{"formula": "PbS2", "sg": "Fd-3m", "xc": "DFT (PBEsol)", "volume per atom [A^3/atom]": 25.7}
{"formula": "Li3NbS3Te", "sg": "R3m", "xc": "HSE06+BSE", "E_b (lowest direct exciton) [eV]": 1.816, "energy of the lowest optically active exciton [eV]": 2.008}